Simulation summary

Compound & Case & Theory & Remark & Result \\
\hline
4H-SiC(11-20):H & reaction H* + H* → H2(g) (recombinative desorption) at two bonded surface atoms (Si-H and C-H), surface supercell of 1.07 nm² & r2SCAN+rVV10 & - & q_B(reacting C, TS) -2.71 e; q_B(reacting Si, TS) 2.88 e \\
N(CH3)3* → CH3N(CH2)CH3* + H* on the Al-terminated RuAl(100) surface & - & rev-vdW-DF2 & not checked against measurements & surface reaction energy ΔE, each adsorbate in its own cell -0.06 eV \\
gaseous TaCl3I & name: trichloroiodotantalum & ωB97M-V without VV10//ωB97X-D3(BJ) & - & dipole moment μ 0.33 D \\
the reaction CH3C(CH)CH2* → CH3C(CH)CH* + H* on Al/Ni-terminated NiAl(110) & - & RPBE//rev-vdW-DF2 & - & barrier height from the adsorbed reactant to the transition state 0.67 eV \\
reaction Ti(CH3CH(CH3)O)(CH3C(CH3)O)* → Ti(CH3CH(CH3)O)* + CH3C(CH3)O* on N/Ti-terminated TiN(100) & - & optB88-vdW//rev-vdW-DF2 & the same calculation in rev-vdW-DF2 missed its lab check & barrier height from the adsorbed reactant to the transition state 2.60 eV \\
Cl on O's site in amorphous In-Ga-Zn oxide (In:Ga:Zn = 1:3:2) & at an O site originally bonded to Ga at 1.85 Å, In at 2.09 Å, In at 2.09 Å & HSE06 & a learned potential made the glass; not checked against measurements; one site in one model; in a larger cell the conduction band may take its electrons & (+/-) transition level below the conduction band -0.27 eV \\
freestanding (001)-oriented tetragonal ZrO2 (P42/nmc) thin film with a thickness of 8 cation layers & Miller indices referred to a 3.6 × 3.6 × 5.2 Å cell, 2 H2O adsorbed per 26 Å² surface cell on each side & HSE06 on r2SCAN+rVV10 geometries & not checked against measurements & energy of the parent bulk crystal relative to the bulk monoclinic (P21/c) phase 95.3 meV per cation \\
amorphous In-Ga-Zn oxide (In:Ga:Zn = 5:1:6) & O atom (neighbours Zn at 1.91 Å (which has 3 O), Zn at 1.98 Å (4 O), Zn at 1.98 Å (4 O), Zn at 2.07 Å (4 O); 3.52 Å from the defect) at an O vacancy (charge +1; the missing O was bonded to 1 In and 2 Zn; nearest metals Zn at 1.9 Å, Zn at 1.9 Å, In at 2.3 Å, Zn at 2.8 Å and Zn at 3.1 Å) & LAK on r2SCAN geometries & a learned potential made the glass; it may ionize in a larger cell; this form is never the stable one in HSE06 & integrated s spin density within the atom's PAW sphere 0.003 electrons; l = 1 projected spin population in the atom's PAW augmentation sphere 0.033 electrons \\